Calculations on monoclinic H$_{16}$AsP$_3$F$_4$ (Cm, no. 8) with PBE+D3(BJ) (remark: doubtful) yield a hole mass (harmonic mean over directions) of 4.323 m_e.